Simulation summary

According to RPBE//r2SCAN+rVV10, the etch step (*N)2(*NH)Si(OH) + HF(g) + NH3(g) → (*N)(*NH)SiF(OH) + *NH + NH3(g) (HF breaking the Si-N back bond (to *N), with NH3 as the proton's relay) on β-Si3N4(0001) slab capped with 6.0 OH/nm² and 6.0 NH/nm² (1.50 nm² slab model) (remark: not checked against measurements; a proton is already shared or passed in the adsorbed state; the surface is metastable, as it has a lower form) has an energy of co-adsorption of both molecules prior to reaction (exothermic negative) of -0.81 eV. According to rev-vdW-DF2//r2SCAN+rVV10, the etch step (*O)3Si(OH) + HCl(g) + H2O(g) → (*O)3SiCl + H2O(g) + H2O(g) (HCl replacing OH, with H2O as the proton's relay) on α-cristobalite SiO2(101) with 4.9 single silanols per nm² (1.63 nm² cell) (remark: not checked against measurements; a proton is already shared or passed in the adsorbed state) has an E_ads of both molecules together before reaction (negative if bound) of -1.28 eV.